{"compound": "Si(111) with a single hydrogen atom chemisorbed on each first-layer silicon atom", "system": "etch step (*Si)Si(OH)3 + H2O(g) → *SiH + Si(OH)4(g) (H2O breaking the last Si-Si back bond; once the site has reacted with 2 H2O), 1.15 nm² supercell", "method": "RPBE//r²SCAN+rVV10", "remark": "r2SCAN+rVV10 missed its lab check on barriers; may include the relief of strain in an etched pit", "reverse barrier (from the adsorbed products) [eV]": 2.81}
{"compound": "amorphous SiO2 surface with 4.1 fluorine atoms per square nanometer", "system": "etch step (*O)2SiF2 + HF(g) + NH3(g) → (*O)SiF3 + *OH + NH3(g) (HF breaking the Si-O back bond, with NH3 as the proton's relay), attack on the 1.61 Å bond of the Si with pre-reaction bonds to F (1.56, 1.58 Å) and O (1.60, 1.61 Å), in a cell of 1.45 nm²", "method": "HSE06-D3(BJ)//r²SCAN+rVV10 with a ωB97M-V cluster correction", "remark": "r2SCAN+rVV10 missed its lab check on barriers; a barrierless path may exist; a higher saddle may lie on the way; one patch of a glass that a learned potential made; one site of one small amorphous model; the saddle covers only a later part of the step; the saddle covers only part of the step; the surface is metastable, as it has a lower form", "reverse barrier (from the adsorbed products) [eV]": 0.12}
{"compound": "Si0.5Ge0.5(100)-(2×1), with one H on each dimer atom", "system": "etch step (*Ge)2SiF2 + HF(g) + H2O(g) → (*Ge)SiF3 + *GeH + H2O(g) (HF breaking the Si-Ge back bond, with H2O as the proton's relay; once the site has reacted with 1 HF), at a site where one Si atom starts bonded to F at 1.60, F at 1.60, Ge at 2.37, Ge at 2.37 Å, 1.22 nm² cell", "method": "rev-vdW-DF2//r²SCAN+rVV10", "remark": "r2SCAN+rVV10 missed its lab check on barriers; a higher saddle may lie on the way; one random arrangement of the alloy; the saddle covers only a later part of the step; the saddle covers only part of the step", "reverse barrier (from the adsorbed products) [eV]": 1.33}